Ti6C2NO3 (No. 12)
functional: r²SCAN
lattice constant a: 5.228 Å
lattice constant b: 9.056 Å
lattice constant c: 5.304 Å

MnNiSn (10-10) (No. 194), 11.2 Å film
functional: PBEsol+DMFT
calculated band gap: 0.00 eV

Fe14CoNi (I4/mmm)
functional: PBEsol+DMFT
largest lasting moment of a d shell in the paramagnet: 1.840 μB
largest instantaneous moment of a d shell: 2.372 μB

Ti2VC (11-20) (No. 194), 5.9 Å film
functional: r²SCAN+rVV10
surface energy: 2.54 J/m2

Rb5AuO2Po (P4/mmm)
functional: r²SCAN
lattice constant a: 5.708 Å
lattice constant c: 9.549 Å

KNaTl2Br4 (No. 10), Pb substituting for Tl (site 1 of 2), 1 in 8
functional: B3PW91
calculated widest gap near the Fermi level: 2.033 eV
calculated gap between filled and empty levels: 1.450 eV
net spin moment of the cell: 1 μB
largest spin moment on one atom: 0.276 μB

Ti2MoGe2Si4, (001) film, about 13 Å thick (on the ordered crystal's own axes)
functional: GGA-PBEsol
work function: 3.80 eV

CdHg2Zn2Se5 (Imm2), (100) surface, 4.2 Å film
functional: r²SCAN
calculated smallest direct gap: 1.670 eV